Computed values

Formula; System; Method; Wiberg bond order from Hg to the ligand's sulfuryl O; Smallest Hg–O(water) Wiberg bond index (WBI); Highest Wiberg bond index (WBI) between Hg and a coordinated water molecule
aqueous [Hg(SO4)(H2O)5]; "octahedral, singlet, ligand bound by 1 sulfuryl O; ligand, in any protonation state: sulfate"; ωB97M-V/SMD//B3LYP-D4 with no outer waters; 0.18; 0.10; 0.13